DFT results

## Mn_5 on single-layer MoSe2
r²SCAN+rVV10 results
remark: this method missed its lab check; reactions weren't searched for, so a lower one may exist
ΔE (surface-bond-breaking vs lowest-energy intact configuration): -2.14 eV

## Al_6 on a bare (110)-oriented rutile TiO2 substrate
r²SCAN+rVV10 results
remark: depends on the slab's thickness; this method missed its lab check; reactions weren't searched for, so a lower one may exist
ΔE (surface-bond-breaking vs lowest-energy intact configuration): -2.50 eV

## 3-atom Co nanocluster on the (101) face of α-cristobalite SiO2 carrying 2.4 Me3SiO groups/nm² and 2.4 OH groups/nm²
r²SCAN+rVV10 results
remark: this method missed its lab check; reactions weren't searched for, so a lower one may exist
ΔE (surface-bond-breaking vs lowest-energy intact configuration): -2.24 eV

## supported Ta_3 cluster on NH2- and NH-covered β-Si3N4(10-10) (4.5 and 4.5 per nm², respectively)
r²SCAN+rVV10 results
remark: this method missed its lab check; reactions weren't searched for, so a lower one may exist
ΔE (surface-bond-breaking vs lowest-energy intact configuration): -1.73 eV

## Au 5-mer on Si(111) with a complete CH3 termination of one CH3 on every top Si atom
r²SCAN+rVV10 results
remark: this method missed its lab check; reactions weren't searched for, so a lower one may exist
ΔE (surface-bond-breaking vs lowest-energy intact configuration): -2.28 eV